[r²SCAN+rVV10] ordered Hg₀.₂₅Cd₀.₅Zn₀.₂₅Se (P4̄2m), temperature: 150: r2SCAN-BTE phonon thermal conductivity at 150 K, maximised over all directions = 3.19 W/(m K), lattice contribution to the thermal conductivity at 150 K (directional average, single isotope per element, r2SCAN + BTE) = 3.12 W/(m K), 4-phonon to total scattering rate ratio for heat-carrying modes (phonon BTE, r2SCAN, 150 K) = 26.3 %, phonon mean free path at 50% cumulative lattice thermal conductivity at 150 K (BTE, r2SCAN) = 24.0 nm, κL along a at 150 K (BTE, r2SCAN) = 2.99 W/(m K), lattice contribution to the thermal conductivity along b at 150 K (Boltzmann transport, r2SCAN meta-GGA) = 2.99 W/(m K)